trigonal BaIrPdO6 (P312, #149), biaxial ε∥ = -2.4%, (0001) plane by MS1 → largest atomic spin magnetic moment 1.407 μB, E(ε) − E(0) 11.53 meV per atom, avg. in-plane stress (+ = tension) -4.877 GPa
TiV2MoO6 (R3), +1.2% biaxial strain in the (11-20) plane by r2SCAN (remark: doubtful) → largest atomic spin magnetic moment 1.729 μB, E(ε) − E(0) 2.682 meV per atom, avg. in-plane stress (+ = tension) 3.420 GPa
tetragonal VGeO4 (I-4, #82), uniaxially strained by -1% along [001] by MS-PBEl → largest atomic spin magnetic moment 0.950 μB
GdScO3 (Pnma) by BEEF-vdW → largest atomic spin magnetic moment 6.759 μB